Hg3S2C2N2 [C2/m, monoclinic]
functional: r2SCAN+D4
remark: without LO-TO splitting
highest Γ-point phonon frequency: 2122 cm^-1